Computed values

According to HSE06 hybrid DFT, a disordered solid solution of Al₀.₁₁₁Ga₀.₈₈₉Sb in F4̄3m has a theoretical E_g (with SOC) of 0.80 eV and a theoretical bowing constant of the band gap of 0.27 eV.
According to r2SCAN+rVV10 with HSE06 band edges, the Mn(B) defect in h-boron nitride has a zero-phonon energy for electron capture at a centre of charge +1 of 3.33 eV, a lattice reorganization energy λ (e⁻ capture, initial q = +1) of 0.49 eV, a mean phonon energy of the q → q − 1 electron-capture transition with q = +1 of 132 meV, a lower bound on the electron–phonon coupling strength (Huang–Rhys S) for electron capture at defect charge +1 of 3.8, a classical NMP barrier (e⁻ capture, initial charge state +1) of 4.06 eV and a luminescence band maximum for radiative capture of an electron by the defect with charge +1 of 2.83 eV.
At the HSE06 hybrid DFT level, a (001)-oriented ordered Cu₃Ta₀.₅Nb₀.₅S₄ surface in P4̄m2 (terminated by half a plane of Cu, with 4 S beneath, from the bulk band edges) shows an electron affinity χ of 2.57 eV.
According to HSE06 hybrid DFT, the (100) surface of Ba2In5P5 in Pnma (ending in Ba over Ba and P, from the bulk band edges) has an electron affinity χ of 1.43 eV.
At the HSE06 hybrid DFT level, the Nᵢ–S(O) center in monoclinic hafnium dioxide in P2₁/c (remark: S_O–N_i(+1) can rearrange into a lower defect; S_O–N_i can rearrange into a lower defect; N_i can rearrange into a lower defect; a level of S_O–N_i may be missing) shows a pairing energy for (S(O)-Nᵢ) (q = +1) formed from S(O) (q = 0) + Nᵢ (q = +1) (positive if bound) of 1.17 eV.
At the r2SCAN meta-GGA level, a disordered solid solution of Mn₀.₇₅Zn₀.₂₅Se in F4̄3m shows an average Zn–Se nearest-neighbor distance of 2.47 Å and an average Mn–Se nearest-neighbor distance of 2.53 Å.
At the r2SCAN+rVV10 level, a (001)-oriented CuZn₂GaTe₄ surface in I4̄2m (terminated by half a plane of Zn, with 2 Te beneath) shows a theoretical electronic band gap of the surface of 1.18 eV.
At the r2SCAN with HSE06 band edges level, the C(N) defect in phenacite-type germanium(IV) nitride (Wyck. 6h, x/a = 0.33, y/b = 0.3, z/c = 0.25) shows an emission bandwidth at room temperature for hole capture by a center of charge -1 of 0.52 eV.
According to r2SCAN meta-GGA, a (110)-oriented BaMg₂PtAg surface in I4mm (terminated by half a plane of Mg, with BaPtAg beneath) has an isotropic surface stress f (tensile positive) of 0.6 N/m.
According to r2SCAN meta-GGA, a (111̄)-oriented Ba₈Ni₆N₇ surface in C2/c (terminated by Ni (out of BaNi), with half a plane of Ba, Ba (out of BaNi) and N beneath) has a site-projected magnetic moment of the outermost Ni atoms of 0.08 μ_B.
According to r2SCAN meta-GGA, a (011̄2)-oriented Zr₃Ru₄In surface in R3̄m (terminated by 2 Ru, with 2 Zr beneath) has an electron work function of 3.84 eV.
At the HSE06 hybrid DFT level, Tiᵢ migration in diamond-cubic germanium (+1 charge state, unpaired electrons: 3) shows a 3D migration energy barrier E_m of 1.26 eV.
According to r2SCAN meta-GGA, a (103)-oriented Ta₃PdCu surface in I4mm (Ta-terminated, with Ta, Ta and Pd beneath) has an electron work function of 4.22 eV.
According to r2SCAN+rVV10 with HSE06 band edges, the Ba(Ag) defect in BaAgTeF in P4/nmm (in the growth regime where the defect forms most readily) has an E_form (E_F at midgap) of 3.34 eV.
According to r2SCAN meta-GGA, dilute-limit P incorporation in ThCr2Si2-type SrCo₂Si₂ in I4/mmm (remark: it replaces Si; with a chemical potential of -1.01 eV for the replaced atom) has an E_sol relative to the pure solute element of -1.95 eV.
According to HSE06 hybrid DFT, the (010) surface of Sm3InS6 in Pnnm (ending in half a plane of In over S, from the bulk band edges) (remark: 4f levels left out) has a valence band maximum below the vacuum level of 6.78 eV.
At the r2SCAN+rVV10 with HSE06 band edges level, the Ni(Ag) defect in K₂AgSb in Cmcm (in the growth regime where the defect forms most readily) shows a formation energy at the VBM for charge state +1 of 0.52 eV, a formation energy at the VBM for charge state 0 of 0.86 eV and a formation energy at the VBM for charge state -1 of 2.35 eV.
According to r2SCAN+rVV10, a (001)-oriented defect chalcopyrite HgAl₂Te₄ surface (terminated by half a plane of Al, with 2 Te beneath, from the bulk band edges) has a valence band maximum below the vacuum level of 6.16 eV.
At the r2SCAN meta-GGA level, a (101̄0)-oriented samarium(III) hydride surface in P3̄c1 (H-terminated, with SmH₂ beneath, from the bulk band edges) (remark: 4f levels left out) shows an electron affinity χ of 2.56 eV.
According to r2SCAN meta-GGA, a (011)-oriented HgCd₂O₃ surface in Imm2 (O-terminated, with Cd beneath and, on the other side, Hg-terminated, with O beneath) has an averaged surface energy E_surf of 0.87 J m-2 and an isotropic part of the mean tensile surface stress of -0.8 N/m.
At the r2SCAN+rVV10 level, a (112̄0)-oriented cadmium(II) sulfide surface in P6₃mc (CdS-terminated, with CdS beneath, from the bulk band edges) shows an electron affinity χ of 4.77 eV. As measured, CdS (wurtzite, P63mc) has an electron affinity of 4.73 eV.
At the r2SCAN meta-GGA level, a (111)-oriented B2 TiRu surface in Pm3̄m (terminated by half a plane of Ru, with Ti beneath) shows a surface energy γ of 3.10 J m-2.
According to r2SCAN meta-GGA, a (105)-oriented Sc₅AsSe₄ surface in Immm (Sc₅AsSe₄-terminated, with Sc₅AsSe₄ beneath) has an isotropic surface stress f (tensile positive) of 2.4 N/m.
At the HSE06 hybrid DFT level, the N(Se) defect in ordered AgInSe₀.₅S₁.₅ in C2 shows a (−/0) acceptor level above the valence band of 0.46 eV and a (−/0) acceptor level below the conduction band of 0.89 eV.
According to r2SCAN meta-GGA, a (201̄)-oriented YVOSe₂ surface in C2/m (terminated by half a plane of V, with Se beneath) has a Δz of surface V (positive away from the slab center) of -1.11 Å.
At the HSE06 hybrid DFT level, the Zn(Ga)–Ga(Zn) center in indium gallium zinc oxide in P2/m (atomically ordered alloy) shows a pairing energy for p-type limit, E_F = E_v (positive if bound) of 0.05 eV, a pairing energy for E_F = E_v + E_g/2 (positive if bound) of 0.52 eV, a pairing energy for n-type limit, E_F = E_c (positive if bound) of 0.52 eV and a pairing energy for neutral defects (positive if bound) of 2.89 eV.
At the r2SCAN meta-GGA level, a (112)-oriented ordered Hf₀.₇₅Ti₀.₂₅O₂ surface in I4̄2m (O-terminated, with O and 2 O beneath, from the bulk band edges) shows an electron affinity χ of 3.69 eV.
At the r2SCAN with HSE06 band edges level, the La(Ca) defect in CaBi₂HfO₆ in R3 shows a zero-phonon line for hole capture in charge state -1 of 2.97 eV, a relaxation energy E_rel (hole capture, initial charge -1) of 0.88 eV, an average phonon energy ⟨ħω⟩ for hole trapping at a defect of charge -1 of 43 meV, a lower-bound Huang-Rhys factor for capture of a hole by the defect with charge -1 of 20.7, a classical barrier for nonradiative hole capture in charge state -1 of 1.25 eV and a photoluminescence peak energy for radiative recombination of a valence-band hole with the defect in charge state -1 of 2.09 eV.
According to r2SCAN meta-GGA, the (001) surface of LaAl4 in I4/mmm (ending in half a plane of La over Al) has a Δz of surface La (positive away from the slab center) of -0.46 Å.
According to HSE06 hybrid DFT, As on Si's site next to C on O's site in alpha-quartz SiO2 in P3221 (remark: As_Si–C_O can rearrange into a lower defect) has a spin magnetic moment in the 0 charge state of 1 μ_B and a spin magnetic moment in the -1 charge state of 0 μ_B.
At the r2SCAN+U+rVV10 level, ZnNi₂O₃(O₂) in Pmmn shows a monolayer work function of 5.67 eV, a net magnetic moment of the monolayer of 4 μB per formula unit, a monolayer thickness t (top to bottom atomic plane) of 3.20 Å, a bulk interlayer spacing of 5.57 Å and a shortest interatomic distance between layers of 2.83 Å.
At the r2SCAN meta-GGA level, a (0001)-oriented Zr₅Sn₃Se surface in P6₃/mcm (terminated by ZrSe (out of Zr₂Se), with Zr₃Sn₃ beneath) shows an electron work function of 3.74 eV.